First-principles data

manganese(II) hexafluoroarsenate (Mn(AsF<sub>6</sub>)<sub>2</sub>) (P-1, No. 2) | r2SCAN+U+rVV10 | net magnetic moment μ: 0.00 μB/atom
NpBr4 (C2/m) | r2SCAN+rVV10 | net magnetic moment μ: 0.60 μB/atom